| Formula | Space group | System | Theory | Electronic DOS in a window of about ±0.2 eV centered on the Fermi energy [states/eV per atom] | Energy relative to the unstrained structure [meV per atom] | σ_uniaxial (tensile > 0) [GPa] |
|---|---|---|---|---|---|---|
| AlBAsSb | Pmm2 | +1.5% uniaxial strain along [001] | r²SCAN | 0.042 | 1.934 | 1.994 |